DFT results

methylated amorphous SiO2 (a model of SiOCH), with 2.8 Si-CH3 and 1.4 OH per nm², tetrakis(dimethylamido)hafnium adsorbed, 1.45 nm² cell, gas at 10 Pa; transition-state theory on rev-vdW-DF2//r²SCAN+rVV10 (remark: not checked against measurements; one patch of a glass that a learned potential made; the slab may have a lower form); log10 θeq of the intact molecule at 250 °C, neglecting reactions -10.0